First-principles data

[evGW0@r2SCAN] tetragonal PbTiO3 (space group P4mm), +2% biaxial strain in the (110) plane, other dimensions held: calculated band gap = 3.56 eV
[rSCAN] Hf3TiN (space group Pm-3m): calculated band gap = 0.00 eV
[PET-OMat-S (machine-learned potential)] Cd3ZnS3Te (space group P3m1): cell volume per atom = 26.9 Å³/atom
[WC] SrSnSe2 (space group R-3m): calculated band gap = 0.94 eV
[MS2] CdSnSe2 (space group P4/mmm): E_f = -0.43 eV per atom
[r2SCAN+rVV10] TaCo4Al5 (space group P4/mmm): near-Fermi-level density of states (DOS, window half-width ≈ 0.2 eV) = 0.401 states/eV per atom
[HSE06] V4FeW3 (space group Im-3m), applied [110]–[001] shear of +3.6% (remark: without LO-TO splitting): ω_max(Γ) = 335 cm-1
[HSE06] TiNb2Al9 (space group Fmmm), pressure: 10 GPa: frequency of the lowest Γ-point optical mode (negative values denote imaginary frequencies) = 141.5 cm-1
[BEEF-vdW] Pt8Ag (space group I4/mmm): E_f = 0.02 eV per atom
[r2SCAN+D3(BJ)] Cd4SSe3 (space group R3m), -2% biaxial strain in the (0001) plane: cell volume per atom = 26.9 Å³/atom
[PET-OMat-S (machine-learned potential)] Pd2CuAl (space group Cmmm) (remark: without LO-TO splitting): ω_max(Γ) = 259 cm-1
[HSEsol] ScRhNiHg (space group F-43m) (remark: without LO-TO splitting): ω_max(Γ) = 219 cm-1
[MACE-MPA-0 (machine-learned potential)] Ni2CuZn5 (space group I4/mmm): G_VRH = 44.91 GPa, polycrystalline Young's modulus (Hill) = 119.5 GPa, elastic constant C11 = 185.6 GPa, elastic constant C12 = 55.56 GPa, elastic constant C13 = 108.7 GPa, elastic constant C33 = 137.2 GPa
[PET-OMat-S (machine-learned potential)] MgHfAuZn (space group F-43m): G_VRH = 45.61 GPa, polycrystalline Young's modulus (Hill) = 119.2 GPa, elastic constant C11 = 139.4 GPa, elastic constant C12 = 85.11 GPa, elastic constant C44 = 64.59 GPa, isotropic Poisson ratio (VRH) = 0.307
[PBEsol] Cu3Sn (space group P63/mmc), under biaxial strain of -1.5% in the (11-20) plane: frequency of the lowest Γ-point optical mode (negative values denote imaginary frequencies) = 82.00 cm-1
[r2SCAN] MgZn3S3Se (space group R3m): crystal density = 3.891 g/cm^3, nearest-neighbor distance averaged over all atoms = 2.373 Å, lattice constant a = 7.826 Å, c-axis lattice parameter = 9.548 Å, average of the 4 shortest interatomic distances from the Mg site = 2.454 Å
[vdW-DF-cx] SnGe4 (space group Imma), under biaxial strain of -1.2% in the (100) plane: near-Fermi-level density of states (DOS, window half-width ≈ 0.2 eV) = 0.040 states/eV per atom
[HSE06] LaInOSe2 (space group Aem2): cell volume per atom = 23.1 Å³/atom
[LDA] TaMo3Se7Te (space group P3m1), pressure: 4.5 GPa: near-Fermi-level density of states (DOS, window half-width ≈ 0.4 eV) = 0.238 states/eV per atom
[r2SCAN] Cs3RbS2 (space group P-4m2), pressure: 0.5 GPa: static εr = 6.4
[PBE0-1/3] magnesium orthosilicate (Mg2SiO4) (space group Fd-3m), (001)-plane biaxial strain: -3.6%, cell clamped out of plane: calculated band gap = 9.42 eV; vs observed: unstrained Mg2SiO4 (forsterite, olivine, Pnma): band gap = 8.8 eV (approximate)
[PBEsol] CuGa3P2Te2 (space group P-4m2), on the lattice of CuGa3P2Se2 (remark: without LO-TO splitting): ω_max(Γ) = 388 cm-1
[DD-RSH-CAM] HgCdS2 (space group Cm): calculated band gap = 1.46 eV
[r2SCAN+D3(BJ)] K2AlInO4 (space group P2/m): static εr = 11.4